{"formula": "Cr2NiO6Ti", "sg": "#146", "xc": "PBEsol+DMFT", "maximum long-time d-shell magnetic moment in the paramagnetic phase [μ_B]": 2.910, "largest instantaneous d-shell magnetic moment [μ_B]": 3.056}
{"formula": "IrTi3", "sg": "#225", "xc": "DFT (PBEsol)", "near-Fermi-level density of states (DOS, window half-width ≈ 0.4 eV) [states/eV per atom]": 1.424}
{"formula": "Cd2HgZn3S6", "sg": "Pm", "case": "neutral Cd-on-Zn antisite (site 1 of 3), 24-atom cell, from the pure elements", "xc": "DFT (r2SCAN)", "defect formation enthalpy ΔHf [eV]": 0.43}
{"formula": "Cl3MoO", "sg": "#5", "case": "P_O, 1 in 6", "xc": "vdW-DF-cx", "total spin magnetic moment of the cell [μ_B]": 5, "maximum local spin moment [μ_B]": 0.753}
{"formula": "HfSi2C3", "sg": "P3m1", "case": "Ta substituting for Si (site 3 of 4), 1 in 16", "xc": "r2SCAN+rVV10", "substitution energy E_sub [eV]": 1.46}
{"formula": "HfSe3TeTi", "sg": "#6", "case": "two-dimensional crystal, 1 layer", "xc": "DFT (r2SCAN)", "near-Fermi-level density of states (DOS, window half-width ≈ 0.2 eV) [states/eV per atom]": 0.227}
{"formula": "Sn3GeS2Se6", "sg": "P3m1", "case": "neutral Se vacancy (site 6 of 6), 36-atom cell, from the pure elements", "xc": "r2SCAN+rVV10", "remark": "doubtful: it includes the strain energy of another functional's geometry", "defect formation enthalpy ΔHf [eV]": 0.48}
{"formula": "HgTe2Zn", "sg": "#3", "case": "In_Hg (site 1 of 2), 1 in 6", "xc": "DFT (r2SCAN)", "calculated largest spacing between adjacent energy levels near the Fermi level [eV]": 0.473, "calculated occupied-unoccupied gap [eV]": 0.000}
{"formula": "Co2GaY2", "sg": "#127", "case": "Ga_Co^×, 30-atom cell", "xc": "DFT (PBEsol)", "remark": "doubtful: it relaxed to a cell whose proportions differ from the given one's by over 8%", "near-Fermi-level density of states (DOS, window half-width ≈ 0.4 eV) [states/eV per atom]": 0.921, "DOS spin polarization near EF [%]": -8.19, "total spin magnetic moment of the cell [μ_B]": 2.564, "maximum local spin moment [μ_B]": 0.602}
{"formula": "CuMoZr2", "case": "(110)-oriented film, about 7 Å thick, with Zn for the outermost Cu", "xc": "DFT (r2SCAN)", "workfunction [eV]": 4.32}
{"formula": "Sc4Ru3Fe", "sg": "I4/mmm", "case": "(100) surface, 8.9 Å film", "xc": "hybrid DFT (HSE06)", "calculated band-gap energy [eV]": 0.00}
{"formula": "Y2NiZn", "sg": "Fm-3m", "case": "Co substituting for Ni, 1 in 8", "xc": "DFT (PBEsol)", "near-Fermi-level density of states (DOS, window half-width ≈ 0.4 eV) [states/eV per atom]": 0.700}
{"formula": "FeBi2HfO6", "sg": "P21/c", "case": "(010) surface, 9.0 Å film", "xc": "DFT (r2SCAN)", "E_vac − E_VBM [eV]": 4.28}
{"formula": "AlIn2B3P3Sb3", "sg": "P31m", "xc": "r2SCAN+D3(BJ)", "atomic volume [Å³/atom]": 20.6}
{"formula": "Cl6Cs2MnTl(1 1 0) surface", "sg": "#225", "case": "14.9 Å film", "xc": "DFT (r2SCAN)", "workfunction [eV]": 5.62}
{"formula": "MnCuGa", "sg": "P-6m2", "case": "(11-20) surface, 8.1 Å film", "xc": "BEEF-vdW", "workfunction [eV]": 4.70}
{"formula": "TiP2O6F2", "sg": "P-3m1", "case": "sheet, 1 layer", "xc": "SevenNet-l3i5+D3(BJ) (machine-learned potential)", "heat of formation [eV/atom]": -2.55}
{"formula": "PtSe4Te", "sg": "#2", "xc": "hybrid DFT (HSE06)", "calculated band-gap energy [eV]": 0.42}
{"formula": "Ti6N2O", "sg": "P-31m", "case": "neutral Ti interstitial, 27-atom cell", "xc": "optB86b-vdW", "near-Fermi-level density of states (DOS, window half-width ≈ 0.4 eV) [states/eV per atom]": 0.698}
{"formula": "CsRhSe2", "sg": "#164", "xc": "SevenNet-0 (machine-learned potential)", "remark": "without LO-TO splitting", "ω_max(Γ) [cm-1]": 165}
{"formula": "Pd9VZn2", "sg": "#123", "case": "neutral vanadium-on-Zn antisite defect, 48-atom cell, from the pure elements", "xc": "r2SCAN+SOC", "remark": "doubtful: it includes the strain energy of another functional's geometry", "defect formation enthalpy ΔHf [eV]": -0.04}
{"formula": "Pd2Y3Zn", "sg": "#164", "case": "V_Y^× (next to 7 Pd, 6 Y and 1 Zn), 36-atom cell", "xc": "r2SCAN+SOC", "near-Fermi-level density of states (DOS, window half-width ≈ 0.4 eV) [states/eV per atom]": 0.644}
{"formula": "molybdenite (MoS2)", "sg": "#194", "case": "La_Mo, 1 in 8", "xc": "rVV10", "calculated occupied-unoccupied gap [eV]": 0.000}
{"formula": "delafossite O2PdRh(10-10) surface", "case": "5.2 Å film", "xc": "MS-PBEl", "workfunction [eV]": 4.85}